First-principles data

crystal & symmetry & system & functional & remark & common logarithm of the equilibrium Br-to-host atom ratio in solid solution at 100 °C & common logarithm of the equilibrium Br-to-host atom ratio in solid solution at 400 °C & common logarithm of the equilibrium Br-to-host atom ratio in solid solution at 800 °C \\
\hline
PtAl2 & Fm-3m & interstitial Br, Br takes a site of Pt and pushes that atom out, under 1 bar each of HBr and H2, if no compound forms & r²SCAN+rVV10 on rescaled r²SCAN geometries & not checked against measurements; the lowest interstitial has a host atom off its site, which may take a high barrier to reach; in the undisturbed crystal it would dissolve less, bind to vacancies much more strongly and perhaps move faster & -24.0 & -15.2 & -11.0 \\
Co & Fm-3m & Br trapped at a vacancy, ferromagnetic, vacancies in equilibrium, under 1 bar each of HBr and H2, if no compound forms & r²SCAN on rescaled RPBE geometries & not checked against measurements; this functional tends to overestimate metals' moments & -59.8 & -35.1 & -23.5 \\